At the r²SCAN+rVV10 level, one Ar atom in Ga$_{2}$O$_{3}$ (amorphous) (lowest-energy interstitial site of one cell, centre 1.28 Å from the nearest pristine host atom, shortest contact with the host Ar···O 2.69 Å) (remark: not checked against measurements; a learned potential made the glass; bonds of the glass change) shows an E(host + dissolved gas) − E(host) − E(free gas) of 0.77 eV and an E$_{sol}$(with ZPE) − E$_{sol}$(without ZPE) of 0.03 eV.
At the r²SCAN-D4/SMD//B3LYP-D4 level, the oxidation of the Si–C bond of the SiC or SiCO cluster model Si(OH)F$_{2}$–CH$_{2}$SiH$_{3}$ by CH₃C(O)OOH (aq) (microsolvated by 3 additional H2O, c(etchant) = 1 mol/L, oxidation in multiple steps) (remark: this method missed its lab check; in ωB97M-V/SMD it lies below a neighboring minimum, so is no barrier from that side) shows a relative Gibbs energy of TS1 (Si-O bond forming and H transfer, 25 °C, separated reactants taken as zero) of 39.6 kJ mol⁻¹.
At the rev-vdW-DF2 level, (CH3)2NNH2* → CH3N(CH2)NH2* + H* on Mo(110) precovered with 10.7 F/nm² (slab cell with a surface area of 1.12 nm²) (remark: this method missed its lab check on clean surfaces' barriers; the layer rearranges into a higher form than its reference, and a lower one may exist; the layer has a lower arrangement that the search missed; the barrier may be too high, as the path starts above the reactants' lowest state) shows a forward barrier E$_{a}$,fwd, referenced to the adsorbed reactant of 0.77 eV.
At the r²SCAN ΔSCF level, a Mo atom (bonded to 3 O at 2.18 to 2.40 Å and 7 Mo at 2.63 to 3.29 Å; 3.1 Å from the defect's centre; in the electrode's outer plane) at La on Mo's site (0.6 Å outside the electrode's outer plane) in a stack of amorphous Al2O3 between Mo(110) electrodes with 6.2 more O per nm² (remark: atoms' shifts narrowly missed their lab check; one small model of the interface; the stack has a lower, rebuilt form) shows a Mo 3d core-level shift (CLS) referenced to the same atom in the defect-free cell of -0.17 eV.
According to ωB97X-D3(BJ), BBr$_{3}$ + CH$_{3}$SH → BBr$_{2}$SCH$_{3}$ + HBr (gas-phase protonolysis) has a new B–S bond length in the first product of 1.77 Å, a B–S Mayer bond order in the first product (new bond) of 1.46, a q_B (Hirshfeld, product 1) of 0.06 e, a length of the new hydrogen–bromine bond in the second reaction product of 1.42 Å and a Mayer bond order of the new H-Br bond in the second product of 0.99.
According to harmonic transition-state theory on rev-vdW-DF2, SiH$_{3}$Cl* dissociating to SiH$_{2}$Cl* + H* on Ni/Si-terminated NiSi(111) at 1.3 iPr-amd/nm² (1.54 nm² cell, iPr-amd: N,N'-diisopropylacetamidinate) (remark: this method missed its lab check on clean surfaces' barriers; getting through the layer probably has a higher barrier; no saddle, as the path falls straight to the products) has a log10(k$_{rev}$/s⁻¹) at 300 °C, per site at unit coverages of 2.2 and a log10 γ (reaction probability per gas-phase collision with the surface, no blocking by the layer, 300 °C) of -1.3.
According to r²SCAN on r²SCAN+rVV10 geometries, the reaction Si-O + HBr → Si-Br + H-O of one molecule with one Si-O bond in OSG (SiCOH) with one methyl group per three Si atoms (modeled as Si$_{30}$C$_{10}$O$_{55}$H$_{30}$) (at one Si–O–Si linkage of 122°, 1.65 Å breaking bond selected for a low-energy saddle point, target Si bonded to 3 O and 1 C, leaving O to 2 Si) (remark: not checked against measurements; the glass is a bond-switching model) has an E(pre-reaction complex) − E(empty glass) − E(free molecule) of -0.22 eV.
At the r²SCAN with a full core hole level, an O atom (of a hydroxyl; neighbours In at 2.09 Å (which has 6 O), In at 2.19 Å (5 O); H at 0.976 Å; 0.98 Å from the defect) at interstitial H (charge +1; as a hydroxyl; nearest metals Zn at 2.5 Å, In at 2.6 Å, In at 2.6 Å, In at 3.3 Å and Zn at 3.4 Å) in amorphous In-Ga-Zn oxide (In:Ga:Zn = 4:1:1) (1 eV broadening, energy scale calibrated to ZnO's measured peak) (remark: such values missed their lab check; a learned potential made the glass) shows an O K-edge XANES onset energy at σ = 0.25 Mb of 533.23 eV, a centre of gravity of the oxygen K-edge X-ray absorption spectrum over 528–548 eV of 539.21 eV, an O K-edge XAS peak position (1st of 2 peaks) of 535.9 eV and an O K-edge absorption peak energy (2nd of 2 peaks) of 538.7 eV.
According to dielectric-dependent range-separated hybrid r²SCAN, substitutional defect As_Mo in an unsupported 2H-MoS$_{2}$ sheet one monolayer thick (remark: such values missed their lab check) has a transition level ε(2−/1−) measured from the VBM of 2.92 eV, a transition level ε(2−/1−) measured down from the CBM of -0.17 eV and a (-1/-2) charge transition level relative to the vacuum level of -3.74 eV.
At the r²SCAN+rVV10 level, the band of the bend of CH bonded to three Si (2 modes per cell) at the reacting site before the step Cl* + H* → HCl(g) (at the two atoms of one dimer (Si-Cl and C-H)) on otherwise bare Si(001)-2×1 (2.4 nm² supercell) (remark: not checked against measurements) shows a per-cell infrared absorption intensity for light polarized normal to the surface of 4.3 km/mol.
According to PBEsol (partly with r²SCAN force constants) + T-matrix, a substitutional Ni atom (Ni$_\text{C}$) in cubic diamond (C) (q = +2) (remark: not checked against measurements; from a small supercell, whose images affect the defect strongly) has a lowest resonance frequency of phonon scattering from scattering phase shifts, sharp and broad resonances alike of 7.0 THz.
According to HSE06 on r²SCAN geometries, an H atom (neighbours In at 1.80 Å (which has 5 O); nearest O at 2.62 and 2.85 Å) at an O vacancy holding one H (charge +1; as H on metal; the missing O was bonded to 4 In; nearest metals In at 2.0 Å, In at 2.4 Å, In at 2.5 Å, In at 2.6 Å and In at 3.4 Å) in amorphous In2O3 (remark: such values missed their lab check, which had only other elements; a learned potential made the glass) has a nuclear quadrupole coupling constant C_Q of ²H of 0.051 MHz and a quadrupole asymmetry parameter η of 0.10.
According to transition-state theory on rev-vdW-DF2//r²SCAN+rVV10, the reaction O-Hf(C5H5)2Me* + H2O → O-Hf(C5H5)2(OH)* + CH4 (co-reactant's ligand exchange; following O-H* + HfCp2Me2 → O-Hf(C5H5)2Me* + CH4; the grafted Hf is bonded to one O of the surface) on hydroxylated α-cristobalite SiO$_{2}$(101) with 4.9 single silanols per nm² (surface cell area 1.63 nm²) (remark: r2SCAN+rVV10 missed its lab check on barriers; the saddle may be that of another motion) has a log10(k/s⁻¹) from the adsorbed state at 300 °C of 4.9 and a log10(k/s⁻¹) from the adsorbed state at 400 °C of 6.0.
At the HISS + one-dimensional multiphonon theory with HSE06 coupling level, a Mg-on-Al substitution (Mg$_\text{Al}$) in alpha-Al$_{2}$O$_{3}$ (N↑ − N↓ equivalent to 1 μB at q = 0 and 0 μB at q = -1) (remark: from an extrapolated curve; near or past the s-wave limit, so it only shows fast capture; such values missed their lab check badly, and real capture can be far faster) shows a direct multiphonon hole capture cross-section at 300 K, charge state -1 of 1.6e-13 cm².
At the ωB97M-V/SMD//B3LYP-D4 level, the third intermediate in the aqueous cleavage of the Si-N bond of Si(NH2)(OH)2-NH2 (a cluster model of silicon nitride) by HF with H3PO4 (3 further explicit waters, etchant at 1 mol/L, its parts already together, associative path; at this point: adduct) shows a Wiberg bond index of the Si–N bond to the leaving group of 0.46, an intrinsic atomic orbital partial charge on the central silicon atom of 1.91 e, an intrinsic atomic orbital (IAO) charge of the departing nitrogen of -0.76 e and a Si–F Wiberg index for the newly created bond of 0.59.
According to RPBE//rev-vdW-DF2, the reaction (Cp)* → cyclo[CCHCHCHCH]* + H* on Ir(111) precovered with 3.9 N per nm² (1.03 nm² surface supercell) has a forward barrier E$_{a}$,fwd, referenced to the adsorbed reactant of 1.06 eV, a reverse activation barrier from the separately adsorbed products of 0.55 eV and a difference in gas-referenced transition-state energy between the covered and clean surfaces (covered − clean) of 0.39 eV.
According to B3LYP-D4/C-PCM, the first intermediate in the aqueous cleavage of the Si-N bond of SiF3-NHSiF3 (a cluster model of silicon nitride) by water (3 further explicit waters, in pure water, associative path; at this point: adduct) has a length of the Si–N bond to the leaving group of 1.734 Å, a silicon–oxygen distance in the new bond of 1.714 Å and a ∠(new ligand–central atom–leaving group) of 123 °.
According to r²SCAN, cubic MgAl$_{2}$O$_{4}$ (space group Fd-3m) (spinel structure, shear on (111) along [11-2], other stresses relaxed) has a strain energy at 1.4% shear strain of 0.4 meV/atom, a strain energy at 3.5% shear strain of 2.7 meV/atom, a strain energy at 7% shear strain of 10.4 meV/atom, a strain energy at 10.5% shear strain of 22.2 meV/atom, a strain energy at 14% shear strain of 37.3 meV/atom and a strain energy at 17.5% shear strain of 55.1 meV/atom.
At the LAK on r²SCAN geometries level, an In atom (bonded to 4 O and 1 H; to 6 O without the defect; 2.07 Å from the defect) at an O vacancy holding two H (charge +2; as one H on metal and a hydroxyl; the missing O was bonded to 1 In, 2 Ga and 1 Zn; nearest metals Ga at 1.7 Å, Zn at 2.0 Å, In at 2.2 Å, Ga at 2.9 Å and In at 3.8 Å) in non-crystalline In–Ga–Zn oxide with [In]:[Ga]:[Zn] = 2:1:1 (remark: such values missed their lab check, which had only other elements; a learned potential made the glass) shows a C_Q(¹¹⁵In) of 197 MHz.
According to r²SCAN ΔSCF on r²SCAN+rVV10 geometries, a Br atom (bonded to Hf; accepting an H bond from N; one of 4 alike) of intact adsorbed HfBr4 on NH-terminated TiN(111) (1 ML of NH on the sites of the next N layer) (surface coverage 1.08 nm⁻²) (remark: its lab check passed, but had no case like this; an idealized termination) has a Br 3d5/2 BE (vs. E$_{F}$, one-point calibration to experiment) of 68.22 eV.
At the B3LYP-D4/C-PCM level, the first transition state in the aqueous cleavage of the Ta-O bond of TaO(OH)2-OTaO(OH)2 (a cluster model of Ta2O5) by F⁻ (2 further explicit waters, etchant at 1 mol/L, a path on which the metal first binds the new group; at this point: Ta-F forms) shows a length of the Ta–O bond to the leaving group of 1.884 Å, an absolute value of the imaginary frequency of 74 cm-1, a d(Ta–F) of the forming bond of 2.915 Å and an angle between the forming bond and the leaving-group bond of 76 °.
According to r²SCAN with HSE06 band edges, Zr on Al's site in InAlP2 (space group P-4m2) (remark: this method missed its lab check) has a highest stable charge state of 1 e and a minimum stable charge state of -1 e.
According to HISS, a threefold-coordinated N with a dangling bond (bonded to two Ga and one Al) near Si$_{3}$N$_{4}$/Al$_{0.25}$Ga$_{0.75}$N interfaces on polar Al$_{0.25}$Ga$_{0.75}$N faces (0.8 Å into the Al0.25Ga0.75N from interface 2, the N face, (000-1), of Al0.25Ga0.75N against Si3N4, total charge 0, reaction: N-H + H′2 → N-H′ + HH′) (remark: one path at one site in one model; not checked against measurements) has an initial state (IS) energy with the noninteracting neutral passivated defect and H$_{2}$ gas molecule as the reference of 0.15 eV and a FS energy vs. lone neutral passivated center and H$_{2}$(g) of 0.15 eV.
According to HSE, P on Si's site next to Ti on Hf's site in HfSiO4 (space group I41/amd) (charge 0, spin 1/2, about C2v symmetry, nucleus: O with 1 Si at 1.63 Å, 1 Ti at 2.09 Å and 1 Hf at 2.21 Å, 2.09 Å from the atom with the most spin, mean of 2 alike) has a ¹⁷O A-tensor eigenvalue of smallest magnitude of 3.01 MHz, a ¹⁷O principal hyperfine coupling constant (middle by magnitude) of 5.78 MHz, a ¹⁷O principal hyperfine coupling constant (largest in magnitude) of 7.68 MHz and a core spin-polarisation contribution to A$_{iso}$(¹⁷O) of -0.04 MHz.